DFT results

## Mo (Im-3m), O-P pair (interstitial O and P on Mo's site), 108-site supercell, 1.81 Å apart, sharing no host neighbours, O beside 5 Mo
r2SCAN meta-GGA results
relaxation volume change ΔV_rel on pairing: -1.7 Å3
greatest distance moved by a host atom: 0.14 Å
O Bader charge: -1.38 e
minimum O-Mo distance: 2.12 Å
P Bader charge: -0.33 e
minimum P-Mo distance: 2.42 Å